Calculated properties

KTl₂GaCl₆ (space group #164)
functional: r2SCAN+rVV10
calculated min. direct gap (incl. SOC): 3.95 eV

CaTaO2N (space group I4/mcm)
functional: r2SCAN
calculated min. direct gap (incl. SOC): 1.56 eV
measured: CaTaO2N (perovskite, Pnma): band gap 2.4 eV